{"formula": "InTiF4", "sg": "P-43m", "xc": "HSE06", "highest spin magnetic moment among all atomic sites [μB]": 0.906}
{"formula": "tetragonal Gd2NiIn10 intermetallic", "sg": "I4/mmm, tetragonal", "xc": "PBE+U", "highest spin magnetic moment among all atomic sites [μB]": 6.990}